First-principles data

α-cristobalite SiO2(101) with 4.9 single silanols per nm², reaction O-SnBr3* + H2O → O-SnBr2(OH)* + HBr (co-reactant's ligand exchange; following O-H* + SnBr4 → O-SnBr3* + HBr; the grafted Sn is bonded to one O of the surface), 1.63 nm² cell | transition-state theory on HSE06-D3(BJ)//r2SCAN+rVV10 with a ωB97M-V cluster correction (remark: r2SCAN+rVV10 missed its lab check on barriers; the products lie above the transition state) | decadic logarithm of the rate of passage over the barrier (s⁻¹ per empty site) starting from gas at 1 Torr and 200 °C: -2.5 | decadic logarithm of the rate of passage over the barrier (s⁻¹ per empty site) starting from gas at 1 Torr and 300 °C: -2.0 | decadic logarithm of the rate of passage over the barrier (s⁻¹ per empty site) starting from gas at 1 Torr and 400 °C: -1.6 | log10(k/s⁻¹) from the adsorbed state at 100 °C: -3.3 | log10(k/s⁻¹) from the adsorbed state at 200 °C: -0.1 | log10(k/s⁻¹) from the adsorbed state at 300 °C: 2.0